Simulation summary

compound  symmetry  system  method  remark  result
GeC7  P-43m  -  PBE  -  volume 7.3 A^3/atom
ordered InAs0.75Sb0.25  Cm  +0.8% axial strain in the [100] direction  PBEsol  -  unit-cell parameter a 14.65 angstrom; length of lattice vector b 4.379 angstrom; c 7.581 angstrom; density 5.593 g/cm^3; average distance from each atom to its closest neighbor 2.660 angstrom; shortest center-to-vertex distance in the In coordination polyhedron 2.622 angstrom
CSi9  I-4m2  -  SevenNet-l3i5 (machine-learned potential)  -  C44 61.10 GPa; νH 0.294; empirical Vickers hardness estimate 7.199 GPa; polycrystalline longitudinal sound velocity 8.243 km s⁻¹; S-wave velocity of the polycrystalline material 4.452 km s⁻¹; Debye temperature ΘD from the average sound velocity 561.6 K
WSTe  -  sheet, -1% biaxial strain in its plane  Stillinger-Weber (force field)  -  wavenumber of the lowest-lying optical phonon at the Brillouin zone centre (negative if imaginary) 141.7 cm-1
NbWMoS6  Cm  (010)-plane biaxial strain: -1.5%  PBE+D3(BJ)  -  volume 17.1 A^3/atom
BAlNP  Pmc21  -  MACE-MPA-0 (machine-learned potential)  -  B0 110 GPa
Ga3PAsSb  P3m1  -  LDA  doubtful  electronic density of states near the Fermi level (within about 0.2 eV) 0.026 states/eV per atom
Hg2ZnS3  P3m1  -  Stillinger-Weber (force field)  -  wavenumber of the lowest-lying optical phonon at the Brillouin zone centre (negative if imaginary) 47.77 cm-1
Bi5SbSe6  P3m1  -  LDA  -  volume 28.4 A^3/atom
ordered Ta0.5Nb0.5C  Cm  -  PET-MAD-S 1.6 (machine-learned potential)  -  arithmetic mean of the Voigt and Reuss shear moduli 131.3 GPa; Hill Young's modulus EH 331.7 GPa
Sr2BiTaO6  I4/m  -  PBE0@PBE  -  calculated lowest direct bandgap 4.406 eV
CaFe2ZrO6  R32  -  BLYP  -  net magnetization 0.58 μ_B/atom
HfZrVN3  P-3m1  -  revPBE  -  electronic density of states near the Fermi level (within about 0.4 eV) 0.508 states/eV per atom; spin polarization near the Fermi level 21.38 %; maximum local spin moment 0.761 Bohr magnetons
LiBaGaF6  P-31c  -  PET-MAD-S 1.6 (machine-learned potential)  -  ΔHf -3.46 eV atom⁻¹
ordered CdSe0.8Te0.2  C2/m  -  PET-OMat-S (machine-learned potential)  without LO-TO splitting  ω_max(Γ) 147 cm-1
LaTiSi  I41md  -  PBE  -  electronic density of states near the Fermi level (within about 0.2 eV) 1.503 states/eV per atom
CaSrRu2O6  Imm2  -  PBE  -  density 5.840 g/cm^3; average distance from each atom to its closest neighbor 2.079 angstrom; unit-cell parameter a 5.542 angstrom; length of lattice vector b 7.800 angstrom; c 5.602 angstrom; average Ca-site bond length (12 nearest neighbors) 2.788 angstrom
Ru5Cu3  Im-3m  -  SevenNet-l3i5 (machine-learned potential)  -  volume 13.3 A^3/atom
ordered AlAs0.5Sb0.5  P3m1  -  r²SCAN  -  calculated band gap 0.71 eV
B6N5As  P-6m2  -  HSE06@PBE  -  calculated band gap 0.59 eV
LaRu3Sn2  P6/mmm  -  PBE  -  unit-cell parameter a 5.826 angstrom; c 4.161 angstrom; density 9.223 g/cm^3; average distance from each atom to its closest neighbor 2.790 angstrom
Li2CuCl3  P-3m1  P = 6 GPa  PBEsol  -  volume 14.5 A^3/atom
ZrNbTi2Si4  Pmm2  P = 5 GPa  PBEsol  -  volume 14.8 A^3/atom
Ta3SbSe16I2  F222  in the unit cell of Ta3NbSe16I2  PBE  -  electronic density of states near the Fermi level (within about 0.4 eV) 0.310 states/eV per atom